Simulation summary

Crystal & Symmetry & Case & Theory & Remark & E$_{surf}$ [J/m²] \\
\hline
Hf6Sb2As & P-62m & (10-10) surface, 12.9 Å film & HSE06 & doubtful: it includes the strain energy of another functional's geometry & 1.37 \\
(110)-oriented Cu$_5$HfSc$_4$ surface & P4/mmm & d$_{slab}$ = 9.0 Å & HSE06 & doubtful: it includes the strain energy of another functional's geometry & 1.44 \\